Simulation summary

lanthanum scandium aluminum oxide (LaScAl$_{2}$O$_{6}$) in Imm2, neutral scandium antisite on the lanthanum site (ScLa), 40-atom cell, μ$_{i}$ = μ$_{i}$(pure element)
functional: LDA
remark: doubtful: it includes the strain energy of another functional's geometry
ΔE$_{f}$: 0.95 eV

ordered PbS$_{0.5}$Se$_{0.5}$ in R$\bar{3}$m, neutral sulfur vacancy (VS), 28-atom cell, μ$_{i}$ = μ$_{i}$(pure element)
functional: PBE
remark: doubtful
ΔE$_{f}$: 1.84 eV

Sr$_{4}$Bi$_{3}$ intermetallic in I$\bar{4}$3d, neutral bismuth vacancy (VBi), 28-site supercell, μ_Bi at the Bi-rich limit
functional: WC
remark: doubtful: it includes the strain energy of another functional's geometry
ΔE$_{f}$: 1.02 eV

LaScNb2O8 in I-4, neutral Nb vacancy (site 1 of 2), 24-atom cell, from the pure elements
functional: MACE-MPA-0+D3(BJ) (machine-learned potential)
ΔE$_{f}$: 12.00 eV

CaRh$_{2}$ intermetallic in Fd$\bar{3}$m, neutral rhodium antisite on the calcium site (RhCa), 24-site supercell, μ_Ca at the Ca-rich limit
functional: PBE
ΔE$_{f}$: 3.18 eV

potassium niobium oxide (K$_{3}$NbO$_{8}$) in I$\bar{4}$2m, neutral potassium vacancy (VK) (12-fold site), 24-atom cell, μ$_{i}$ = μ$_{i}$(pure element)
functional: LDA
remark: doubtful: it includes the strain energy of another functional's geometry
ΔE$_{f}$: 4.43 eV

B3 AlAs, neutral arsenic antisite on the aluminum site (AsAl), 32-site supercell, μ_As at the As-rich limit
functional: PBE+D3(BJ)
ΔE$_{f}$: 1.43 eV

ordered Ge$_{0.25}$Si$_{0.75}$O$_{2}$ in P2/m, neutral silicon vacancy (VSi) (site 1 of 2), 48-atom cell, μ$_{i}$ = μ$_{i}$(pure element)
functional: MACE-MPA-0 (machine-learned potential)
ΔE$_{f}$: 13.24 eV

ordered Hf$_{0.6}$Zr$_{0.4}$N in C2/m, neutral nitrogen vacancy (VN) (site 3 of 3), 30-atom cell, μ$_{i}$ = μ$_{i}$(pure element)
functional: rev-vdW-DF2
remark: doubtful: it includes the strain energy of another functional's geometry
ΔE$_{f}$: 3.98 eV

CdZn3S3Se in Cm, neutral S vacancy (site 3 of 3), under +1.6% of biaxial strain in the (001) plane (on the ordered crystal's own axes), 32-atom cell, from the pure elements
functional: BLYP+D3
remark: doubtful: it includes the strain energy of another functional's geometry
ΔE$_{f}$: 3.66 eV

CuInSe2 in P-4m2, neutral Cu vacancy, 32-atom cell, from the pure elements
functional: PET-OMat-S (machine-learned potential)
ΔE$_{f}$: 0.34 eV

PbSnTe2 in P-1, neutral Pb vacancy, 32-atom cell, from the pure elements
functional: MACE-MPA-0 (machine-learned potential)
ΔE$_{f}$: 0.91 eV

potassium palladium oxide (KPd$_{2}$O$_{3}$) in R$\bar{3}$m, neutral oxygen vacancy (VO), 24-atom cell, μ$_{i}$ = μ$_{i}$(pure element)
functional: r2SCAN
ΔE$_{f}$: 2.38 eV

osmium oxide (OsO$_{2}$) in P4$_{2}$/mnm, neutral osmium vacancy (VOs), 24-site supercell, μ_O at the O-rich limit
functional: r2SCAN
ΔE$_{f}$: -1.07 eV

Si$_{7}$C in P$\bar{4}$3m, neutral hydrogen at an interstitial site ($\mathrm{H_{i}}$), 32-site supercell, μ_Si at the Si-rich limit
functional: PET-OMat-S (machine-learned potential)
ΔE$_{f}$: 0.24 eV

magnesium beryllium zinc sulfide (MgBeZn$_{2}$S$_{4}$) in R3m, neutral sulfur vacancy (VS) (next to 3 Be and 1 Mg), 32-atom cell, μ$_{i}$ = μ$_{i}$(pure element)
functional: PBEsol+D3
remark: doubtful: it includes the strain energy of another functional's geometry
ΔE$_{f}$: 5.25 eV

MnZn4Te5 in Cm, neutral Mn-on-Te antisite (site 3 of 5), 30-atom cell, from the pure elements
functional: PET-OMat-S (machine-learned potential)
ΔE$_{f}$: 4.14 eV

WMoS4 in P-6m2, neutral W vacancy, under +2% of biaxial strain in the (0001) plane, 24-atom cell, from the pure elements
functional: r2SCAN
remark: doubtful: it includes the strain energy of another functional's geometry
ΔE$_{f}$: 6.39 eV

InGaAlAs3 in P3m1, neutral Al-on-As antisite (next to 3 Al and 1 Ga), 24-atom cell, from the pure elements
functional: LDA
remark: doubtful: it includes the strain energy of another functional's geometry
ΔE$_{f}$: 2.63 eV

Bi$_{2}$Te$_{2}$Se in R3m, neutral bismuth vacancy (VBi) (next to 6 Te), 35-atom cell, μ$_{i}$ = μ$_{i}$(pure element)
functional: LDA
remark: doubtful: it includes the strain energy of another functional's geometry
ΔE$_{f}$: 2.38 eV

bct C in I4/mmm, neutral fluorine at an interstitial site ($\mathrm{F_{i}}$), 32-atom cell, μ$_{i}$ = μ$_{i}$(pure element)
functional: LDA
ΔE$_{f}$: 7.00 eV

barium titanium sulfide (BaTiS$_{3}$) in Pm, neutral titanium self-interstitial ($\mathrm{Ti_{i}}$), 30-atom cell, μ$_{i}$ = μ$_{i}$(pure element)
functional: SevenNet-l3i5+D3(BJ) (machine-learned potential)
remark: doubtful
ΔE$_{f}$: -0.64 eV

tungsten phosphide (WP) in P$\bar{6}$m2, neutral carbon at an interstitial site ($\mathrm{C_{i}}$), 36-site supercell, μ_W at the W-rich limit
functional: MACE-MPA-0 (machine-learned potential)
ΔE$_{f}$: 3.26 eV

Ga2CS in R3m, neutral Ga vacancy (4-fold site), 28-atom cell, from the pure elements
functional: LDA
ΔE$_{f}$: 3.28 eV

AgCu$_{3}$Ni$_{2}$Sn$_{2}$ intermetallic in Pm, neutral silver antisite on the tin site (AgSn) (site 1 of 2), 32-atom cell, μ$_{i}$ = μ$_{i}$(pure element)
functional: PET-OMat-S (machine-learned potential)
ΔE$_{f}$: 0.58 eV

Hf3Ti3N4O6 in Amm2, neutral Hf-on-Ti antisite (next to 2 N and 4 O), 48-atom cell, from the pure elements
functional: SevenNet-0 (machine-learned potential)
ΔE$_{f}$: -1.05 eV

Pt$_{3}$CuAl$_{4}$ intermetallic in R3, neutral aluminum vacancy (VAl) (next to 2 Cu and 5 Pt), 32-atom cell, μ$_{i}$ = μ$_{i}$(pure element)
functional: PBEsol
ΔE$_{f}$: 1.72 eV

NiAl$_{7}$ intermetallic in P$\bar{1}$, neutral nitrogen at an interstitial site ($\mathrm{N_{i}}$), 32-site supercell, μ_Ni at the Ni-rich limit
functional: LDA
remark: doubtful: it includes the strain energy of another functional's geometry
ΔE$_{f}$: -1.58 eV

rhombohedral Sb$_{2}$Te$_{3}$, neutral tellurium vacancy (VTe) (3-fold site), in-plane strain: +3% biaxial, plane: (0001), cell size: 35 atoms, μ_Te at the Te-rich limit
functional: PBEsol+D3(BJ)
remark: doubtful: it includes the strain energy of another functional's geometry
ΔE$_{f}$: 2.13 eV

ordered In$_{0.4}$Al$_{0.6}$As in Cm, neutral arsenic vacancy (VAs) (next to 4 Al), 30-atom cell, μ$_{i}$ = μ$_{i}$(pure element)
functional: PBE
remark: doubtful: it includes the strain energy of another functional's geometry
ΔE$_{f}$: 3.79 eV

Ti$_{2}$CSn MAX phase, neutral titanium antisite on the tin site (TiSn), 32-atom cell, μ$_{i}$ = μ$_{i}$(pure element)
functional: LDA
remark: doubtful: it includes the strain energy of another functional's geometry
ΔE$_{f}$: 1.49 eV

ordered Ba$_{0.5}$Sr$_{0.5}$TiO$_{3}$ in P4mm, neutral titanium vacancy (VTi) (site 1 of 2), 30-atom cell, μ$_{i}$ = μ$_{i}$(pure element)
functional: PW91
remark: doubtful: it includes the strain energy of another functional's geometry
ΔE$_{f}$: 14.57 eV